Simulation summary

Compound, System, Functional, Bond length averaged over the stretching bonds [Å]
α-cristobalite SiO₂(101) with a single-silanol density of 4.9 nm⁻², "band of the O-H stretch of weakly hydrogen-bonded OH bonded to Si (the higher in wavenumber of 2 such; 3 modes per cell) at the reacting site before the step O-HfCl3* + Me2NNH2 → O-HfCl2(NHNMe2)* + HCl (earlier: HfCl4 binds at O-H and loses Cl as HCl), computational cell 1.6 nm² in area", DFT-PBEsol, 0.978